Rb2LiRhBr6 (P-3m1), +2% uniaxial strain along [11-20] by r²SCAN -> softest optical mode frequency at q = 0 (negative if unstable) 23.93 1/cm, average high-frequency dielectric constant 3.386, polarization-averaged long-wavelength refractive index 1.840
LaNbO4 (I41/a), +1.6% biaxial strain in the (001) plane, other dimensions held by PBEsol -> softest optical mode frequency at q = 0 (negative if unstable) 89.99 1/cm, average high-frequency dielectric constant 4.700, polarization-averaged long-wavelength refractive index 2.168, optical anisotropy Δn (n_e − n_o) -0.058; vs measured: unstrained LaNbO4 (fergusonite, C2/c): refractive index = 2.077 (single crystal, least principal value)